| Compound | lab value | Functional | Lattice constant a [Å] | Lattice constant c [Å] |
|---|---|---|---|---|
| xenotime yttrium orthophosphate | a = 6.89, c = 6.04 Å (xenotime) | B3LYP | 6.956 | 6.059 |